ScCd<sub>3</sub>AlO<sub>6</sub> (R3m), under an applied pressure of 12 GPa / DFT (r2SCAN) (remark: without LO-TO splitting) / highest optical phonon frequency at Γ: 772 cm-1
SnZn<sub>4</sub>S<sub>5</sub> (Imm2), in the unit cell of SnZn<sub>4</sub>Se<sub>5</sub> / MACE-MPA-0 (machine-learned potential) (remark: doubtful: the cells may differ in a second way, such as a distortion that only some of them made, so their differences needn't come from the stated change; without LO-TO splitting) / highest optical phonon frequency at Γ: 251 cm-1
ordered Rb<sub>0.5</sub>K<sub>0.5</sub>PF<sub>4</sub> (C2) / DFT (r2SCAN) (remark: without LO-TO splitting) / highest optical phonon frequency at Γ: 787 cm-1
NbSiP (P4/nmm) / DFT (PBEsol) (remark: without LO-TO splitting) / highest optical phonon frequency at Γ: 473 cm-1